With r2SCAN, we obtain for BaAgZn2 (space group Cmcm) a hyperbolic bandwidth of 0.00 eV and a mean imaginary part of the interband dielectric function from 800 to 2500 nm of 35.
With r2SCAN, we obtain for Zr2Mn5B4 (space group Fmmm) a formation energy per atom of -0.35 eV/atom.